Crystal  Symmetry  Theory  Result
LaOsSi  P4/nmm  r2SCAN  formation energy per atom -0.71 eV/atom
Cs4 Mn1 Pb1 S4  I222, orthorhombic  PBE  calculated density 4.10 g/cm³; energy relative to competing phases 14 meV/atom; atomization energy per atom 3.11 eV/atom
Fe1 Ru1  Pm-3m, cubic  r2SCAN  calculated density 10.04 g/cm³; energy relative to competing phases 55 meV/atom; atomization energy per atom 5.43 eV/atom; density of states at the Fermi level 0.72 per eV per atom
Cr1 Mo2 P1  I-42m, tetragonal  PBE  V/N 13.8 Å³ per atom
Cs4 O4 Th1  C2/m, monoclinic  HSE06  calculated electronic band gap 3.13 eV
C1 Co2 Ge1 La1  Cmcm, orthorhombic  r2SCAN  formation energy per atom -0.32 eV/atom
Ir2 S3  Pbcn, orthorhombic  r2SCAN  V/N 15.8 Å³ per atom
Mg2Zr  P-3m1  r2SCAN  V/N 22.4 Å³ per atom
Au2 Ca5 La1  Pmc21, orthorhombic  r2SCAN  V/N 33.1 Å³ per atom
Ca1 O6 S2  R-3m, rhombohedral  r2SCAN  V/N 17.5 Å³ per atom
Gd1 I1 O1  P4/nmm, tetragonal  r2SCAN+rVV10  largest atomic magnetic moment 6.85 μB; saturation magnetic polarisation J_s 0.00 T; energy change from FM to the most stable non-FM ordering -5 meV per magnetic atom
KNi2TeS  I4mm  r2SCAN  V/N 20.8 Å³ per atom